DFT results

ThB<sub>4</sub> (thorium tetraboride) (P4/mbm, #127)
functional: r2SCAN
rigidity modulus: 186.4 GPa
Young's modulus: 429 GPa
experimental value: Young's modulus = 148 GPa (ThB4 type)

osmium beryllium silicide (Os<sub>4</sub>Be<sub>2</sub>Si<sub>3</sub>) (I4mm, #107)
functional: r2SCAN
formation energy per atom: -0.36 eV atom⁻¹

BaLaAlHfO6 (F-43m)
functional: r2SCAN
mean atomic volume: 12.6 A^3/atom

LiMnO<sub>2</sub> (lithium manganese(III) oxide) (P1, #1)
functional: r2SCAN
stabilization energy of the lowest collinear or noncollinear state relative to the ferromagnet: 22 meV per magnetic atom

cesium silver fluoride (Cs<sub>3</sub>AgF<sub>4</sub>) (Pm-3m, #221)
functional: r2SCAN
mean atomic volume: 24.3 A^3/atom

Pt2SeCl2 (Imm2)
functional: r2SCAN+rVV10
magnetic moment: 0.00 μB/atom

(SOCl<sub>2</sub>)<sub>2</sub>(Cl<sub>2</sub>) (P-1, #2)
functional: r2SCAN+D4
mean atomic volume: 26.1 A^3/atom

thallium hafnium fluoride (Tl<sub>2</sub>HfF<sub>6</sub>) (P-3m1, #164)
functional: r2SCAN
formation energy per atom: -3.17 eV atom⁻¹